DFT results

Si2CN4 (No. 41), substitutional Al impurity at the C site by HSE -> minimum Al–N interatomic distance in charge state +3 1.90 Å, displacement of Al from the lattice site in charge state +3 2.87 Å, minimum Al–N interatomic distance in charge state 0 1.69 Å, displacement of Al from the lattice site in charge state 0 0.99 Å, minimum Al–N interatomic distance in charge state -1 1.66 Å, displacement of Al from the lattice site in charge state -1 0.06 Å
beta-Si3N4 (No. 176), substitutional Al impurity at the Si site by DD-RSH-CAM (remark: this charge state isn't settled) -> minimum Al–N interatomic distance in charge state +1 1.80 Å, displacement of Al from the lattice site in charge state +1 0.11 Å